First-principles data

cubic Al (space group Fm-3m), (111) cleavage through a layer of interstitial N, 3.63 N atoms/nm² (1 per 4 primitive surface cells), charge-neutral supercell, cleaved between atomic layers 2.30 Å apart by RPBE on rescaled r²SCAN geometries (remark: not checked against measurements) → E_seg per N atom (bulk → relaxed cleavage surface, negative values weaken cohesion) -0.45 eV, relative change in relaxed work of separation with respect to the pure crystal -16.5 %, ideal work of separation to form two relaxed surfaces 1.264 J/m2
cubic Rh (space group Fm-3m), (111) cleavage through a layer of interstitial N, 4.0 N atoms/nm² (1 per 4 primitive surface cells), charge-neutral supercell, cleaved between atomic layers 2.19 Å apart by r²SCAN+rVV10 on r²SCAN geometries (remark: not checked against measurements) → E_seg per N atom (bulk → relaxed cleavage surface, negative values weaken cohesion) -2.16 eV, relative change in relaxed work of separation with respect to the pure crystal -26.0 %, ideal work of separation to form two relaxed surfaces 3.94 J/m2